Computed values

dissociative ionization of gaseous SnH₃Br into SnH₂Br + H⁺ + 2 e⁻ by electron impact by r²SCAN-D4//ωB97X-D3(BJ) (remark: not checked against measurements) -> 0 K thermochemical limit for the reaction 16.60 eV